At the GGA-PBEsol level, InGa3As4 (Amm2) (+3% biaxial strain in the (001) plane) shows a lowest Γ-point phonon frequency excluding acoustic modes (imaginary reported as negative) of 48.01 cm-1. According to HSE06@PBE, a two-dimensional crystal of InS has a theoretical lowest direct bandgap of 2.906 eV.